crystal; method; remark; activation enthalpy at 298 K (from separated reactants, singlet path) [kJ/mol]
gas-phase protolysis WH2Cp2 + (CH3)3CNH2 → WH((CH3)3CNH)Cp2 + H2; r2SCAN-D4//ωB97X-D3(BJ); the same calculation in ωB97M-V missed its lab check on activation energies; 258.0
protonolysis reaction Ti(OH)3Cl(g) + H2O(g) → Ti(OH)4(g) + HCl(g); PBE0-D3(BJ)//ωB97X-D3(BJ); "the same calculation in ωB97M-V missed its lab check on activation energies; the saddle lies below the separated products"; 13.5